L12-ordered Au$_{3}$Cu, substitutional Lu impurity at the Au site (Lu$_\text{Au}$), 1 out of 24 by r2SCAN -> cell length a 4.030 Å, mean dopant-site bond length (CN = 12) 2.877 Å, volumetric strain based on volume per atom 1.335 %
AgCdHgBSe₄ (No. 82) by PBEsol -> elastic stiffness constant C$_{44}$ 24.46 GPa, maximum phonon frequency at Γ (simulation cell) 550.5 1/cm, enthalpy of mixing ΔH$_{mix}$ from the I$\bar{4}$ end members AgHg$_{2}$BSe$_{4}$ and AgCd$_{2}$BSe$_{4}$ -2.181 meV atom⁻¹, Voigt-Reuss-Hill Poisson ratio ν$_{VRH}$ 0.362, longitudinal wave speed c$_{L}$ in a polycrystal 3.676 km s⁻¹, isotropic aggregate V$_{S}$ 1.707 km s⁻¹